DFT-r2SCAN run on LaPdZn3 (space group P63/mmc) finished: Vzz at the La nucleus = 0.80 ×10²¹ V/m², lanthanum electric field gradient (EFG) asymmetry parameter = 0.00, magnitude of e²qQ/h at the La site = 3.99 MHz, highest-frequency La NQR line = 0.855 MHz, Vzz at the Pd nucleus = -3.47 ×10²¹ V/m², palladium electric field gradient (EFG) asymmetry parameter = 0.00
DFT-r2SCAN run on Pt2RhGe (space group Fmmm) finished: ε2 at 3 eV excluding the intraband (Drude) term = 19, ε2 at 5 eV excluding the intraband (Drude) term = 8.3
r2SCAN+rVV10 run on KHg2SnBr8 (space group P-1) finished: unsigned on-site spin magnetic moment (Sn, w/ SOC) = 0.21 Bohr magnetons
DFT-r2SCAN run on Ca2Cu2Al3 (space group C2/m) finished: bare Drude plasma energy = 4.70 eV, minimum unscreened plasma energy over polarizations = 4.05 eV, position of the lowest plasmon resonance = 12.99 eV, negative of the ratio of the real to the imaginary part of the permittivity at 633 nm = 0.33, solar absorptance of an opaque sample = 39 %, visible light transmission (VLT) through a 10 nm film = 27 %